r2SCAN on HSE06 geometries gives yttrium-site nickel in cubic Y2O3 in No. 206 (charge 0, spin 1/2, on the Y site with 6 O at a mean 2.28 Å, about Ci symmetry) a spin population summed over all Ni atoms of 1.00 electrons, a spin population summed over all O atoms of -0.01 electrons and a spin population summed over all Y atoms of 0.01 electrons.